Calculated properties

transition-state theory with Eckart tunneling on CCSD(T)//ωB97X-D3(BJ) run on the gas-phase silylation RhCl(CO)2 + SiH4 → Rh(SiH3)(CO)2 + HCl (remark: not checked against measurements; its basis overbinds saddles with such heavy atoms, so the barrier is probably too low) finished: log₁₀ of the rate coefficient in cm³ molecule⁻¹ s⁻¹ at 100 °C in the high-pressure limit = -14.5, log₁₀ of the rate coefficient in cm³ molecule⁻¹ s⁻¹ at 200 °C in the high-pressure limit = -14.2, log₁₀ of the rate coefficient in cm³ molecule⁻¹ s⁻¹ at 300 °C in the high-pressure limit = -13.9, log₁₀ of the rate coefficient in cm³ molecule⁻¹ s⁻¹ at 400 °C in the high-pressure limit = -13.7